First-principles data

When HgAu2O4 (I41/a, #88) is calculated with r²SCAN+rVV10, the bulk modulus is 122 GPa.
We ran r²SCAN+rVV10 on LiAgIn2S4 (I-4, #82) and found that its bulk modulus is 50 GPa.
We ran r²SCAN+rVV10 on Li3Ti3V2Co5Ge5 (Imm2) and found that its bulk modulus is 168 GPa.
We ran r²SCAN+rVV10 on K5InSe4 (P21/m, #11) and found that its bulk modulus is 17 GPa.
When Ba2C12HF (P3m1, #156) is calculated with r2SCAN, the bulk modulus is 111 GPa.
We ran r2SCAN on PbDyBi3Si3O13 (P-3, #147) and found that its bulk modulus is 87 GPa.
When Cu2SeS3 (P21) is calculated with r²SCAN+rVV10, the bulk modulus is 87 GPa.
We ran r2SCAN on MgBe2Ti4N6 (R3m, #160) and found that its bulk modulus is 251 GPa.
We ran r2SCAN on BaNi4F12 (Im-3, #204) and found that its bulk modulus is 48 GPa.
When Be3WN4 (Pmn21, #31) is calculated with r2SCAN, the bulk modulus is 192 GPa.
When Si8BC8P (P3m1, #156) is calculated with r²SCAN+rVV10, the bulk modulus is 220 GPa.
We ran r²SCAN+rVV10 on Cs5InPb8 (R-3m, #166) and found that its bulk modulus is 14 GPa.